{"formula": "Kr", "sg": "No. 225", "case": "at 4.5 gigapascals", "xc": "DFT (LDA)", "remark": "doubtful", "directionally averaged hole effective mass (harmonic mean) [m0]": 1.094}
{"formula": "K2SnBr6", "sg": "Fm-3m", "case": "on the lattice of K2SnCl6", "xc": "SCAN", "remark": "doubtful", "directionally averaged hole effective mass (harmonic mean) [m0]": 0.832}
{"formula": "zinc-blende BeTe", "case": "biaxial ε∥ = +0.8%, (111) plane", "xc": "LDA+SOC", "directionally averaged hole effective mass (harmonic mean) [m0]": 0.263}
{"formula": "C7H5IO2", "sg": "No. 4", "case": "at 4.5 gigapascals", "xc": "rMGGAC", "directionally averaged hole effective mass (harmonic mean) [m0]": 1.153}
{"formula": "Rb2ZnSnTe4", "sg": "No. 121", "case": "-1.5% [001] uniaxial strain, lateral dimensions fixed", "xc": "DFT-r2SCAN", "directionally averaged hole effective mass (harmonic mean) [m0]": 0.699, "strain energy Es [meV/atom]": 1.416, "uniaxial stress σ (positive in tension) [GPa]": -0.812}
{"formula": "KRb5Au2Br4", "sg": "C2/m", "xc": "DFT (LDA)", "remark": "doubtful", "directionally averaged hole effective mass (harmonic mean) [m0]": 2.134}
{"formula": "wurtzite GaP", "sg": "No. 186", "case": "at 6 gigapascals", "xc": "DFT (LDA)", "directionally averaged hole effective mass (harmonic mean) [m0]": 0.279, "observed": "GaP (sphalerite, F-43m) at ambient pressure: hole mass = 0.67 m_e"}
{"formula": "KAlSe2", "sg": "I4/mcm", "case": "-1.2% biaxial strain in the (001) plane", "xc": "DFT-r2SCAN", "remark": "doubtful", "directionally averaged hole effective mass (harmonic mean) [m0]": 0.807}
{"formula": "HfSn2SSe5", "sg": "No. 156", "xc": "rev-vdW-DF2", "directionally averaged hole effective mass (harmonic mean) [m0]": 0.499}
{"formula": "CsHgInF6", "sg": "No. 149", "xc": "DFT (LDA)", "remark": "doubtful", "directionally averaged hole effective mass (harmonic mean) [m0]": 7.443}
{"formula": "Zn3Al2S5Se", "sg": "No. 146", "xc": "AM05", "directionally averaged hole effective mass (harmonic mean) [m0]": 1.265}
{"formula": "MgV2O5", "sg": "Cmcm", "case": "at 9 GPa", "xc": "DFT-PBEsol", "directionally averaged hole effective mass (harmonic mean) [m0]": 3.391}
{"formula": "NaAlZr2O6", "sg": "No. 25", "xc": "DFT-PBEsol", "remark": "doubtful", "directionally averaged hole effective mass (harmonic mean) [m0]": 2.560}
{"formula": "In2ZrI6", "sg": "R-3", "xc": "DFT (LDA)", "remark": "doubtful", "directionally averaged hole effective mass (harmonic mean) [m0]": 0.508}
{"formula": "LuTaO4", "sg": "No. 141", "xc": "DFT-r2SCAN", "directionally averaged hole effective mass (harmonic mean) [m0]": 1.602, "median ħω of optical transitions [eV]": 9.202}
{"formula": "ordered PbS0.4Se0.4Te0.2", "sg": "No. 160", "xc": "DFT-r2SCAN", "remark": "doubtful", "directionally averaged hole effective mass (harmonic mean) [m0]": 0.149}
{"formula": "BP", "sg": "No. 194", "case": "biaxial ε∥ = +1.5%, (0001) plane", "xc": "GFN1-xTB (tight binding)", "remark": "doubtful", "directionally averaged hole effective mass (harmonic mean) [m0]": 0.536}
{"formula": "Li4SnS4", "sg": "I-42m", "xc": "DFT-r2SCAN", "remark": "doubtful", "directionally averaged hole effective mass (harmonic mean) [m0]": 0.847}
{"formula": "Lu3AlO6", "sg": "No. 36", "case": "biaxial ε∥ = +3.6%, (100) plane", "xc": "DFT-r2SCAN", "remark": "doubtful", "directionally averaged hole effective mass (harmonic mean) [m0]": 1.558}
{"formula": "Ruddlesden-Popper Ba2SnO4", "sg": "I4/mmm", "case": "+2% uniaxial strain along [110]", "xc": "SCAN", "remark": "doubtful", "directionally averaged hole effective mass (harmonic mean) [m0]": 1.924}
{"formula": "BaLi4As2", "sg": "No. 166", "case": "same cell size and shape as BaLi4Sb2", "xc": "r²SCAN+rVV10", "directionally averaged hole effective mass (harmonic mean) [m0]": 0.380}
{"formula": "Mg3Sc2O6", "sg": "R3m", "xc": "optPBE-vdW", "directionally averaged hole effective mass (harmonic mean) [m0]": 1.382}
{"formula": "NaLiHgTe2", "sg": "I-4m2", "xc": "DFT-r2SCAN", "remark": "doubtful", "directionally averaged hole effective mass (harmonic mean) [m0]": 0.553}
{"formula": "C5H4As2O3Se2", "sg": "No. 2", "case": "at 2 gigapascals", "xc": "r²SCAN+D4", "remark": "doubtful", "directionally averaged hole effective mass (harmonic mean) [m0]": 1.882}
{"formula": "Mg3ZnN2O", "sg": "No. 123", "xc": "DFT-HSE06", "remark": "doubtful", "directionally averaged hole effective mass (harmonic mean) [m0]": 1.091}
{"formula": "K2Li4UO6", "sg": "No. 164", "xc": "DFT-r2SCAN", "remark": "doubtful", "directionally averaged hole effective mass (harmonic mean) [m0]": 2.316}
{"formula": "Li4CdN2", "sg": "No. 12", "xc": "r²SCAN+D4", "directionally averaged hole effective mass (harmonic mean) [m0]": 1.198, "median ħω of optical transitions [eV]": 3.997}
{"formula": "ScHSSe", "sg": "Cmc21", "xc": "r²SCAN+rVV10", "directionally averaged hole effective mass (harmonic mean) [m0]": 0.512}
{"formula": "C11H15CuCl2N2O2", "sg": "P1", "case": "at 4 GPa", "xc": "DFT (LDA)", "remark": "doubtful", "directionally averaged hole effective mass (harmonic mean) [m0]": 3.340}
{"formula": "HfSnS4", "sg": "No. 164", "xc": "r²SCAN+D3(BJ)", "directionally averaged hole effective mass (harmonic mean) [m0]": 1.085}
{"formula": "TiSOCl6", "sg": "No. 2", "xc": "rev-vdW-DF2", "directionally averaged hole effective mass (harmonic mean) [m0]": 2.472}
{"formula": "YGaO3", "sg": "No. 221", "xc": "BEEF-vdW", "directionally averaged hole effective mass (harmonic mean) [m0]": 0.819, "G_VRH [GPa]": 100.5, "modulus of elasticity (Hill average) [GPa]": 254.5, "single-crystal elastic constant C11 [GPa]": 326.7, "single-crystal elastic constant C12 [GPa]": 109.2}